Computed values

r2SCAN meta-GGA predicts that the B1 Li1 O2 (1 0 -4) surface in P2_1/c has a surface formation energy of 0.33 J/m^2.

r2SCAN meta-GGA predicts that the K2 S6 Sc6 Se3 (0001) surface in P-31m has a surface formation energy of 0.34 J/m^2.

r2SCAN meta-GGA predicts that the pyrochlore La2Ti2O7 (1 1 1) surface (remark: may be polar) has a surface formation energy of 1.14 J/m^2.

r2SCAN meta-GGA predicts that the (1 0 1) surface of calcium aluminum phosphide Ca3AlP3 in Pnma has a surface formation energy of 0.77 J/m^2.

r2SCAN meta-GGA predicts that the (010) surface of IrSiP in Pmn21 has a surface formation energy of 1.43 J/m^2.

r²SCAN+rVV10 predicts that the (10-10) surface of barium mercury oxide BaHgO2 in P6_3/mcm has a surface formation energy of 0.54 J/m^2.

r2SCAN meta-GGA predicts that the (2 1 1) surface of hafnium zirconium nitride HfZr2N4 in I-42d has a surface formation energy of 2.06 J/m^2.

r2SCAN meta-GGA gives the La23 O48 Ru1 (0 1 1) surface in Pm (remark: may be polar) a surface formation energy of 0.84 J/m^2.

r2SCAN meta-GGA predicts that the (01-15) surface of vanadium manganese cobalt silicide V4Mn2CoSi in R-3m has a surface formation energy of 2.37 J/m^2.

r2SCAN meta-GGA predicts that the Co2 P1 Si1 (0 1 1) surface in P2_1/m (no spin) has a surface formation energy of 1.95 J/m^2.

r²SCAN+rVV10 predicts that the Na5 Sb1 Se8 W1 (0 1 0) surface in C2 has a surface formation energy of 0.24 J/m^2.

r2SCAN meta-GGA predicts that the (110) surface of Lu2Sc4ReN8 in C2/m has a surface formation energy of 1.07 J/m^2.

r²SCAN+rVV10 predicts that the Cd6 In2 Li3 Se8 Te4 Tl1 (1 0 3) surface in P-4 has a surface formation energy of 0.48 J/m^2.

r2SCAN meta-GGA gives the (11-20) surface of tungsten molybdenum iron germanide WMo2Fe3Ge3 in P3m1 (no spin) a surface formation energy of 2.79 J/m^2.

r²SCAN+rVV10 gives the (110) surface of In5Te6 in C2/m a surface formation energy of 0.40 J/m^2.

r2SCAN meta-GGA predicts that the (110) surface of GeS2 in I41/a has a surface formation energy of 0.11 J/m^2.

DFT (PBEsol) gives the hR24-WB3 (10-11) surface in R-3m a surface formation energy of 3.06 J/m^2.

DFT (PBEsol) gives the ordered Ba1.5Sr0.5Si (1 1 1) surface in P2_1/m a surface formation energy of 0.54 J/m^2.

r²SCAN+rVV10 predicts that the As1 O5 V1 (1 1 1) surface in Cc (remark: may be polar) has a surface formation energy of 0.80 J/m^2.

r2SCAN meta-GGA gives the (0001) surface of Zr3In2C2 in R-3m a surface formation energy of 0.60 J/m^2.

r2SCAN meta-GGA predicts that the (1 1 1) surface of lutetium nickel silicide LuNiSi2 in Cmcm (no spin) has a surface formation energy of 1.63 J/m^2.

r2SCAN meta-GGA predicts that the (001) surface of NbGaAlGe in I-4m2 has a surface formation energy of 0.78 J/m^2.

r2SCAN meta-GGA predicts that the Cs16 F42 H4 La8 O1 Rb8 (0 1 1) surface in P1 has a surface formation energy of 0.26 J/m^2.

r²SCAN+U gives the (0001) surface of nickel hafnium oxide NiHfO3 in R-3 a surface formation energy of 1.00 J/m^2.

r²SCAN+rVV10 gives the (3-1-21) surface of FeZr6Br12 in R-3 a surface formation energy of 0.24 J/m^2.

r2SCAN meta-GGA gives the (11-22) surface of YAl4N5 in P63mc (remark: may be polar) a surface formation energy of 1.67 J/m^2.

r2SCAN meta-GGA gives the intermetallic Zr2Fe3Ni (11-23) surface in R-3m a surface formation energy of 2.30 J/m^2.

r2SCAN meta-GGA gives the (1 1 1) surface of calcium lanthanum palladium boride CaLaPd6B in F-43m a surface formation energy of 1.17 J/m^2.

r²SCAN+rVV10 gives the intermetallic Au2InBi2 (11-21) surface in P6_3/mmc a surface formation energy of 0.64 J/m^2.

r2SCAN meta-GGA predicts that the CoCr2O4 spinel (1 1 1) surface has a surface formation energy of 1.91 J/m^2.

r2SCAN meta-GGA gives the (0 1 1) surface of terbium indium silicide Tb6InSi2 in Immm a surface formation energy of 1.19 J/m^2.

DFT (PBEsol) predicts that the (10-14) surface of radium actinium sulfide RaAcS2 in R-3m has a surface formation energy of 0.50 J/m^2.